Calculated properties

Q: What does LAK on r2SCAN geometries give for an O atom (bonded to 2 In and 2 Ga; 3.33 Å from the defect) at an O vacancy (charge +2; the missing O was bonded to 1 In, 2 Ga and 1 Zn; nearest metals In at 2.3 Å, Zn at 2.4 Å, Ga at 2.6 Å, Ga at 2.7 Å and Ga at 3.1 Å) in a-In–Ga–Zn–O with cation ratio In:Ga:Zn = 3:2:1 (remark: such values missed their lab check; a learned potential made the glass; the sign means little, as η is near 1)?
A: The ¹⁷O NMR quadrupolar coupling parameter C_Q is 3.50 MHz.

Task: estimate the DFT-r2SCAN result for an O atom (bonded to 1 Ga and 2 Zn; 3.08 Å from the defect) at interstitial H (charge +1; as a hydroxyl; nearest metals Zn at 2.4 Å, Zn at 2.5 Å, Zn at 2.5 Å, Zn at 2.7 Å and In at 3.2 Å) in a-In–Ga–Zn–O with cation ratio In:Ga:Zn = 1:1:4 (remark: such values missed their lab check; a learned potential made the glass).
Answer: ¹⁷O NMR quadrupolar coupling parameter C_Q 4.12 MHz and asymmetry parameter η of the electric field gradient tensor 0.51